First-principles data

junction between AlN and GaN, coherently strained to (0001)-oriented Al0.125Ga0.875N
functional: HSE06+SOC
conduction-band offset (GaN minus AlN): -1.370 eV
computed E_g(AlN): 5.149 eV
computed E_g(GaN): 3.241 eV
measured: the interface of AlN with GaN: conduction band offset = 2.1 eV (AlN's edge is the higher)

Hg0.5625Cd0.4375Te/Cd0.5Mg0.5Te on CdTe(001)
functional: HSE06+SOC
conduction-band offset (Cd0.5Mg0.5Te minus Hg0.5625Cd0.4375Te): 1.143 eV
valence-band offset (Hg0.5625Cd0.4375Te minus Cd0.5Mg0.5Te): 0.591 eV
computed E_g(Hg0.5625Cd0.4375Te): 0.315 eV
computed E_g(Cd0.5Mg0.5Te): 2.049 eV

junction between BiInO3 and PbHfO3, coherently strained to (001)-oriented PbHfO3
functional: a dielectric-dependent hybrid+SOC
remark: this method failed a lab check: barrier for electrons
conduction-band offset (PbHfO3 minus BiInO3): 0.063 eV

junction between InP and In0.375Al0.1875Ga0.4375As0.6875P0.3125, coherently strained to (001)-oriented InP
functional: HSE06+SOC
conduction-band offset (In0.375Al0.1875Ga0.4375As0.6875P0.3125 minus InP): 0.078 eV
valence-band offset (InP minus In0.375Al0.1875Ga0.4375As0.6875P0.3125): -0.321 eV
computed E_g(InP): 1.384 eV
computed E_g(In0.375Al0.1875Ga0.4375As0.6875P0.3125): 1.141 eV

BaSn0.25Ti0.75O3/YSc0.75In0.25O3 on NdScO3(001)
functional: a dielectric-dependent hybrid+SOC
remark: this method failed a lab check: barrier for electrons
conduction-band offset (YSc0.75In0.25O3 minus BaSn0.25Ti0.75O3): 2.925 eV

junction between GaAsSb (50% Sb) and Al0.0625Ga0.9375As0.625Sb0.375, coherently strained to (001)-oriented InP
functional: HSE06+SOC
conduction-band offset (Al0.0625Ga0.9375As0.625Sb0.375 minus GaAs0.5Sb0.5): -0.060 eV
valence-band offset (GaAs0.5Sb0.5 minus Al0.0625Ga0.9375As0.625Sb0.375): 0.041 eV
computed E_g(GaAs0.5Sb0.5): 0.741 eV
computed E_g(Al0.0625Ga0.9375As0.625Sb0.375): 0.722 eV

CaZr0.5Ti0.5O3/KNbO3 on NdScO3(001)
functional: a dielectric-dependent hybrid+SOC
remark: this method failed a lab check: barrier for electrons
conduction-band offset (KNbO3 minus CaZr0.5Ti0.5O3): -1.478 eV

junction between GaP and GaAsP (56.25% P), coherently strained to (001)-oriented GaP
functional: HSE06+SOC
conduction-band offset (GaAs0.4375P0.5625 minus GaP): -0.010 eV
valence-band offset (GaP minus GaAs0.4375P0.5625): -0.356 eV
computed E_g(GaP): 2.218 eV
computed E_g(GaAs0.4375P0.5625): 1.851 eV